{"compound": "gaseous AsF5", "system": "name: arsenic pentafluoride", "method": "binary-encounter-Bethe (BEB) theory on Hartree-Fock orbitals with an ωB97M-V threshold", "remark": "this method missed its lab check; its ionization threshold is unsure", "peak total electron-impact ionization cross section [Å²]": 7.05}
{"compound": "gaseous YCl3(OMe2)", "system": "name: trichloro(dimethyl ether)yttrium", "method": "binary-encounter-Bethe (BEB) theory on G0W0 levels//ωB97X-D3(BJ)", "remark": "not checked against measurements", "peak total electron-impact ionization cross section [Å²]": 22.2, "electron energy at the peak of the ionization cross section [eV]": 72}